Simulation summary

At the r2SCAN level, GdAg8CuHg14Ga8S32 in P1 shows a bulk modulus of 60 GPa.

At the r²SCAN+U+rVV10 level, Ni₄Re₂O₁₁ in #150 shows a shear modulus of 28 GPa and a Young's modulus of 70 GPa.

According to r2SCAN, neutral V_O in Na₂Ir₂O₇ in #109 (oxygen-rich environment) has a formation energy of -1.40 eV.

According to r2SCAN, ZrTiSi₄ in #38 has a density of 4.49 g/cm³, an energy above competing phases of 11 meV/atom, a cohesive energy of 5.43 eV/atom and a states at Fermi level of 0.19 per eV per atom.

According to r2SCAN, Mn3Fe3As2S in P-62m has a largest atomic moment of 3.74 μB, a magnetisation of 0.00 T, a size of the spin polarisation at Fermi level of 0.00 % and a lead of parallel spins over the best other order of -30.2 meV per magnetic atom.

According to r²SCAN, against HSE06's band edges, Fᵢ in Sc₂TiO₅ in #36 has a defect's donor level, below the conduction-band bottom of 3.43 eV, a defect's deepest level, from the nearer band edge of 1.55 eV and a defect's acceptor level, above the valence-band top of 1.55 eV.

According to r2SCAN, TiTaWC3 in Cmcm has a magnetic moment of 0.00 μB per atom.

According to r2SCAN, KNaCa₂Re₂O₁₀ in #129 has a calculated band gap of 1.85 eV.

At the r2SCAN level, the Zn₁₃InAsS₁₃(14-50) surface in #146 shows a surface energy of 0.56 J/m².

At the r2SCAN level, the Sc₂W₅B₇(131) surface in #63 shows a work function of 4.15 eV.

At the r2SCAN level, the (100) surface of Sr2Ru3O8 in C2/m shows a surface energy of 0.90 J/m².

According to r2SCAN, the zinc blende AlSb(331) surface (remark: may be polar) has a surface energy of 0.86 J/m².

According to r2SCAN, Lu2MgO4 in Fd-3m has a formation energy of -3.47 eV per atom.

At the r²SCAN+rVV10 level, GdIn₁₀GaGe₆Te₃₆ in #1 (remark: the magnetic order is undecided) shows a magnetic moment of 0.13 μB per atom.

According to HSE06, Tl2MoO6 in I41/acd has a calculated least direct gap of 1.45 eV.

According to r2SCAN, the UCo₁₅Ga₁₆(111) surface in #225 has a surface energy of 1.53 J/m².

At the r2SCAN level, CoAs₂ in #225 shows a formation energy of 0.01 eV per atom. Experiment gives CoAs2 (marcasite, Pnnm) a formation enthalpy of -22 kcal/mol (298 K).

At the HSE06 level, SrTh(BO₃)₂ in #26 shows a formation energy of -3.15 eV per atom.

At the vdW-DF-cx level, BiAsSe3 in P21/c shows a formation energy of -0.20 eV per atom.

According to r2SCAN, the NbIrSi(110) surface in #216 has a surface energy of 2.61 J/m².

According to r2SCAN, Sc₅Ir₄Ga in #65 has a calculated band gap of 0.00 eV.

At the r2SCAN level, GdCuGe₂₄Si₃₂P₅H in #1 shows a bulk modulus of 81 GPa.

At the HSE06 level, LiZn₃In₅Te₂Se₉ in #5 shows a calculated band gap of 1.71 eV.

At the r2SCAN level, Y10Pt5Bi in I422 shows a shear modulus of 23 GPa and a Young's modulus of 63 GPa.

At the r2SCAN level, Sc₂₃MoSe₂₄S₂₄ in #1 (remark: the magnetic order is undecided) shows a magnetic moment of 0.04 μB per atom.

At the r2SCAN level, the LiTiSiO₄(201) surface in #62 (remark: may be polar) shows a surface energy of 1.19 J/m².

At the r2SCAN level, MnBe in Pm-3m shows a bulk modulus of 147 GPa.

According to r²SCAN+rVV10, K₂MgTe₂ in #115 has a magnetic moment of 0.00 μB per atom.

According to r2SCAN, Li₂TeF₆ in #162 has a calculated band gap of 4.57 eV.

At the r2SCAN level, SrTeO3 in P21/c shows an electronic permittivity by r2SCAN of 3.45.

At the r²SCAN+rVV10 level, a (100)-oriented surface of Ge(SeO₃)(TeO₃) in #198 shows an ionization energy of 6.95 eV.

At the r²SCAN+rVV10 level, GaAl3Te6 in P1 shows a magnetic moment of 0.00 μB per atom.